Simulation summary

Q: What does r²SCAN+rVV10 give for Ce3MnSe8Tl4 (R-3m)?
A: The nearest-neighbour Mn–Se distance is 2.81 Å, the nearest-neighbour Ce–Se distance is 2.92 Å and the nearest-neighbour Tl–Se distance is 3.26 Å.

Task: estimate the r²SCAN result for Au5NiZn4 (P4/mmm).
Answer: average net Bader charge per Ni atom 0.31 e, average net Bader charge per Au atom -0.57 e and average net Bader charge per Zn atom 0.63 e

Task: estimate the r²SCAN result for CaNi2Ge (Pmmn).
Answer: N(E_F) 0.43 per eV per atom

Task: estimate the r²SCAN result for Nb3MnRu4 (Pmmm).
Answer: logarithmic derivative of the magnetic moment with respect to volume 0.85 and bulk modulus 231 GPa